Simulation summary

V_O defect in the interface region of Si4O5N2 on Si(001), 0.3 Å into the amorphous Si4O5N2 from interface 1, total charge 0, reaction: Si-Si + NH3 → Si-NH2 + H-Si
functional: HSE06 hybrid DFT
remark: one path at one site in one model; an end point may not be fully relaxed; more than one step, with one saddle converged; not checked against measurements
relative energy of the transition state (zero: separated neutral site and NH3 gas molecule): 2.09 eV

Ba-doped polar orthorhombic HfO2 (Pca2₁) with Ba on 6.25% of cation sites and charge-compensating vacancies on 3.12% of O sites, unstressed, disorder represented by a single Hf30Ba2O62 quasirandom cell
functional: DFT-LDA
remark: not checked against measurements
isotropic aggregate bulk modulus, (K_V + K_R)/2: 201 GPa
Hill-averaged shear modulus: 103 GPa

wurtzite-structure Al0.67Sc0.33N with 6.25% cation-site occupancy by hafnium and 2.08% charge-compensating metal-site vacancies, single-domain, fully relaxed Al28Sc16Hf3N48 supercell, one special quasi-random structure
functional: HSE06 hybrid DFT
remark: not checked against measurements
elastic constant C11: 291 GPa
elastic constant C12: 149 GPa
elastic constant C13: 130 GPa
elastic constant C33: 187 GPa
elastic constant C44: 105 GPa

gas-phase dissociation GeH2(OMe)2⁻ → GeH(OMe)2 + H⁻
functional: ωB97M-V//ωB97X-D3(BJ)
remark: not checked against measurements; the ion is at best metastable
ΔE_diss(0 K): 2.31 eV